First-principles data

compound & space group & method & first-neighbor distance r(Re–N) [Å] & first-neighbor distance r(Nb–N) [Å] & first-neighbor distance r(Ce–N) [Å] \\
\hline
Ce$_{2}$NbReN$_{6}$ & P2$_{1}$/c & r²SCAN & 1.99 & 2.06 & 2.37 \\